{"formula": "C on O's site with added H near the interface of amorphous SiO2 on amorphous InGaZnO4", "case": "1.2 Å into the amorphous SiO2 from interface 1", "xc": "HSE06 hybrid DFT", "remark": "one site in one model; the passivant doesn't stay bonded at the defect; the defect moves or rebonds away from this site; this method missed its lab check", "isotropic In-115 hyperfine coupling of the atom with the most spin (charge state +4) [MHz]": 10125.3}
{"formula": "In substituting for As near the interface between HfO₂ and In-terminated InAs(001)", "case": "5.0 Å into the InAs from interface 2, the lower cation-terminated (001) face of InAs against HfO2, at a site bonded to 4 In", "xc": "HSE06 hybrid DFT", "remark": "one site in one model; this method missed its lab check", "isotropic In-115 hyperfine coupling of the atom with the most spin (charge state +3) [MHz]": -349.5}